First-principles data

We ran HSE06 on the C_Si–H complex near the interface between SiO2 and the polar faces of 4H-SiC (at a depth of 5.8 Å in 4H-SiC, measured from interface 1 between its Si face (0001) and SiO2) (remark: one site in one model; shallow levels aren't counted; the passivant doesn't stay bonded at the defect) and found that its q(EF = E_VBM), 4H-SiC is 1 e and its stable charge state for EF at the 4H-SiC conduction band minimum is -1 e.